At the PBEsol level, the (110) surface of CsBaIrH6 (space group F-43m) (8.8 Å film) shows a surface energy of 0.26 J/m2.
According to rVV10, AgF12Sb2 (space group P-1) has a density of states within about 0.4 eV of the Fermi level of 0.263 states/eV per atom.
At the LDA level, the (100) surface of La4Ag3Sn (space group I4/mmm) (13.5 Å film) shows a work function of 3.40 eV.
According to SG4, a lead dopant on a tin site (PbSn) in As4CdGa2Sn (space group I-42m) (1 out of 5) has a calculated gap between filled and empty levels of 0.000 eV.
According to LDA, ClNaO2 (100) (space group C2/c) (t_film = 14.5 Å) (remark: doubtful: it includes the strain energy of another functional's geometry) has a surface energy of 0.29 J/m2.
According to r2SCAN+D3(BJ), HfSe3TeTi (space group Pm) has a lattice constant a of 6.350 Å, a lattice constant b of 3.699 Å, a lattice constant c of 6.427 Å, a density of 6.500 g/cm³, a mean distance to the nearest neighbour of 2.617 Å and a β of the conventional cell of 90.26 °.
At the r²SCAN level, a neutral zinc vacancy defect (VZn) (site 2 of 2) in MnNiZn6 (space group P4/mmm) (periodic cell with 32 atoms) shows a mean outward shift of the defect site's first shell of neighbours of -0.035 Å and a largest shift of a host atom of 0.186 Å.
According to PBEsol, a lead dopant on a magnesium site (PbMg) in As2LaMgNi2 (space group C2/m) (1 out of 4) has a density of states within about 0.4 eV of the Fermi level of 0.542 states/eV per atom.
According to r2SCAN+rVV10, ordered Mg0.25Zn0.75Te (11-20) (space group P3m1) (t_film = 4.3 Å) has an electron affinity of 2.76 eV.
According to BEEF-vdW, Ag2F8Sb (space group C2/m) (remark: doubtful: it includes the strain energy of another functional's geometry) has an energy of formation of -1.85 eV/atom.
According to HSE06+D3, a 2D sheet of I2NbSeTe (space group C2/m) (2 monolayers) has a calculated smallest direct gap of 1.781 eV.
According to r2SCAN+rVV10, a neutral oxygen vacancy defect (VO) in NiO2Sb (space group C2221) (pure-element reservoirs, 32-atom supercell) (remark: doubtful: it includes the strain energy of another functional's geometry) has a defect formation energy of 3.12 eV.
According to HLE16, Br6GeRbSb (11-20) (space group P312) (t_film = 7.2 Å) has an ionization energy of 7.88 eV.
At the LDA level, Te substituting for I in LaFBrI (space group R3m) (1 in 7) shows a net spin moment of the cell of 1 μB and a largest spin moment on one atom of 0.494 μB.
According to HSE06, a neutral Cr vacancy in a sheet of LiCrBr4 (36-atom cell) has a calculated widest gap near the Fermi level of 1.625 eV, a net spin moment of the cell of 12 μB and a largest spin moment on one atom of 2.917 μB.
According to r²SCAN, AlMo (001) (space group Fd-3m) (t_film = 6.2 Å) has a calculated band gap of 0.00 eV.
At the SCAN+rVV10 level, Hf2S7SeSn2 (space group P3m1) shows a calculated widest gap near the Fermi level of 1.028 eV and a calculated gap between filled and empty levels of 1.028 eV.
At the PBEsol level, a neutral barium vacancy defect (VBa) (14-fold site) in Ba3ClInSe4 (space group I4/mcm) (pure-element reservoirs, 36-atom supercell) (remark: doubtful) shows a defect formation energy of 7.04 eV.
According to sX-LDA, SeZn (space group R-3m) has a calculated band gap of 2.23 eV. Measurements on SeZn (F-43m) find a band gap of 2.6 eV (300 K).
At the rVV10 level, Co2CrS4 (space group P-42m) shows a bulk modulus of 37 GPa.
According to PET-MAD-S 1.6 (machine-learned potential), the (100) surface of Ti2Bi (space group I4/mmm) (4.1 Å film) (remark: doubtful: the cells may differ in a second way, such as a distortion that only some of them made, so their differences needn't come from the stated change) has a surface energy of 1.30 J/m2.
At the HSE06 level, neutral antisite tantalum on the vanadium sublattice (Ta_V) (5-fold site) in Ge6Ta3V7 (space group P-62m) (pure-element reservoirs, 32-atom supercell) (remark: doubtful: it includes the strain energy of another functional's geometry) shows a defect formation energy of -0.19 eV.
According to PET-OMAD-S (machine-learned potential), an aluminum dopant on a tin site (AlSn) (site 2 of 3) in IrLa2Ni3Sn4 (space group C222) (1 out of 12) has a substitution energy of 0.00 eV.
According to optB86b-vdW, a zinc dopant on a magnesium site (ZnMg) in Ag5CuMg2 (space group Pbam) (1 out of 8) (remark: doubtful: it includes the strain energy of another functional's geometry) has a substitution energy of 0.48 eV.